Calculated properties

formula & space group & theory & remark & calculated band gap [eV] \\
\hline
Tl$_{3}$Re$_{2}$OCl$_{10}$ & I4/mmm & HSE06 hybrid DFT & - & 1.18 \\
Cs$_{2}$TaBr$_{5}$Cl & I4mm & HSE06 hybrid DFT & - & 1.34 \\
ZrNb$_{14}$W & Cmmm & r2SCAN meta-GGA & - & 0.00 \\
Er$_{2}$Ni$_{3}$B$_{6}$ & Cmmm & r2SCAN meta-GGA & 4f levels left out & 0.00 \\
Tl$_{2}$MgU$_{2}$Se$_{6}$ & C2/m & HSE06 hybrid DFT & - & 2.01 \\
C$_{7}$H$_{3}$O$_{2}$N$_{2}$Cl & P-1 & HSE06 hybrid DFT & - & 3.73 \\
Mg$_{4}$PdPtSi$_{2}$ & P-6m2 & HSE06 hybrid DFT & - & 0.00 \\
YPdZn4 & Cmcm & r2SCAN meta-GGA & - & 0.00 \\